Computed values

Calculations on ordered ZnTe0.25S0.75 (space group P-43m, No. 215) with r2SCAN+rVV10 yield a volume per atom of 21.4 A^3/atom. Calculations on the point defect V_Mg^{0} in α-Mg2GeO4 with r²SCAN yield a net moment change per monovacancy (ΔM_vac) of 2 Bohr magnetons. Calculations on CuCdAlTe3 (space group Cm) with r²SCAN yield an ε∞ (r2SCAN) of 8.42. Calculations on Sm3Fe2Ge7 (space group Cmmm, No. 65) with r²SCAN (remark: 4f moments left out) yield a maximum on-site magnetic moment of 1.73 Bohr magnetons, a magnetisation μ0M of 0.00 T, an abs(P(EF)) of 0.00 % and an energy by which FM order is favored over the best competing order of -23 meV per magnetic atom. With r²SCAN, we obtain for the (001) surface of V10Ge3Si3 (space group Fmm2) (remark: on the first side of (001), next to Ge and V) a dissociative chemisorption energy of H2 with fragments on neighbouring sites at the r²SCAN level of -0.79 eV. With r²SCAN, we obtain for Ti7Pt3 (space group C2/m) an E_form of -0.67 eV per atom. Calculations on the (001) surface plane of CuIn2PSe2 (space group I-4m2, No. 119) with the study of adsorption in HSE06+D4 (starting from r2SCAN's structures) yield an E_ads(H) from HSE06+D4 of 1.43 eV. With r²SCAN, we obtain for the (001) surface plane of HfZn2Al (space group P4/mmm, No. 123) a γ_surf of 1.81 J/m².